DFT results

DFT (PBEsol) run on ZnSnO2 (P3m1) finished: formation energy = -1.15 eV per atom